{"compound": "wurtzite GaN", "space_group": "P6₃mc, #186", "system": "nitrogen on the gallium site (N_Ga), charge +3, spin 1/2, about Cs symmetry, nucleus: N with 3 N at 1.30 to 1.39 Å, part of the defect, 2.92 Å from the atom with the most spin", "method": "PBEsol on HSE06 geometries", "¹⁴N isotropic hyperfine coupling constant [MHz]": 1.63, "nitrogen-14 anisotropic hyperfine parameter (A∥ − a)/2 [MHz]": 0.72, "¹⁴N quadrupole coupling constant e²qQ/h [MHz]": -1.21, "net spin within the atom's Voronoi cell [electrons]": 0.013}
{"compound": "Zr₅CuBi₃", "space_group": "P6₃/mcm, #193", "system": "after r2SCAN structural relaxation", "method": "LAK + Boltzmann transport with a constant mean free path", "remark": "the same calculation in r2SCAN missed its lab check; so anisotropic that a polycrystal's value can lie far from the mean", "weak-field ordinary Hall coefficient at 295 K with the magnetic field along the a axis [×10⁻¹⁰ m³/C]": 3.50, "initial slope dρ_H/dB of the ordinary Hall resistivity at 295 K for B ∥ c (negative if electron-like) [×10⁻¹⁰ m³/C]": -7.86, "direction-averaged ordinary low-field Hall coefficient R_H at 295 K (negative for electrons) [×10⁻¹⁰ m³/C]": -0.282}